DFT results

[r2SCAN with HSE06 band edges] brannerite-type CdV2O6, vacancy on the cadmium sublattice (v_Cd), in the growth environment that most promotes this defect: formation energy (charge +3, Fermi level at VBM) = -0.54 eV, formation energy (charge +2, Fermi level at VBM) = 0.22 eV, formation energy (charge +1, Fermi level at VBM) = 2.45 eV, formation energy (charge -2, Fermi level at VBM) = 5.89 eV
[r2SCAN with HSE06 band edges] B3 O6 Y1 (Ibam), substitutional zirconium impurity at the yttrium site (ZrY): ZPL (h⁺ capture at q = 0) = 4.44 eV, Franck–Condon relaxation energy on hole trapping by the 0 charge state = 0.97 eV, average phonon energy for hole capture in charge state 0 = 93 meV, lower bound on the Huang–Rhys factor S for hole capture in charge state 0 = 10.5, classical barrier for nonradiative hole capture in charge state 0 = 3.09 eV, emission maximum assuming radiative hole capture by a center of charge 0 = 3.47 eV
[r2SCAN with HSE06 band edges] O4 Ti1 Zn2 (P4322), vacancy on the oxygen sublattice (VO), Wyckoff position 8d at (0.02, 0.26, 0.25) (remark: further charges may be stable): transition level (0/2+) above Ev = 2.80 eV, transition level (0/2+) below Ec = 1.36 eV
[HSE06] monoclinic HfO2 (P21/c), magnesium–yttrium complex (MgHf–YHf): total spin moment for q = 0 = 1 μ_B, total spin moment for q = -1 = 0 μ_B, total spin moment for q = -3 = 0 μ_B
[HSE06] cubic In2O3, fluorine–hydrogen complex (F_O–H_i): total spin moment for q = +2 = 0 μ_B
[r2SCAN] Ge1 Ni5(100) (C2/m), 2 Ni termination above 2 Ni: work function Φ = 4.44 eV
[r2SCAN] Hf1 O4 Zr1 (Pc), migration of the beryllium interstitial, ordered ferroelectric, charge state +2: migration barrier along [1 0 0] = 0.94 eV, upper bound on the migration barrier in the (0 1 0) plane = 1.18 eV, upper limit of the migration energy for three-dimensional diffusion = 2.75 eV
[r2SCAN] hexagonal La2O3, strontium–vacancy complex (SrLa–VO): metastable double acceptor level (2−/−) above Ev = 4.37 eV, metastable triple acceptor level (3−/2−) above Ev = 4.27 eV
[HSE06] Nb1 P2 S8(101) (P-4n2), 2 S termination above S, S, S, P (out of PS) and S, from the bulk band edges: electron affinity = 4.17 eV
[r2SCAN] Al2 B2 Co3(110) (Cmmm), half a plane of Co termination above Co and B: azimuthally averaged tensile surface stress = 0.9 N/m
[r2SCAN] Fe6 Ge6 Ti1 (P6/mmm), dilute P solute (remark: it replaces Ge; with a chemical potential of 0.0 eV for the replaced atom): solution energy relative to the elemental solute = -0.39 eV
[r2SCAN+rVV10] C7H12Li2O11S(001) (P-1), 2 H termination above half a plane of H and 2 O: surface energy per unit area = 0.29 J m-2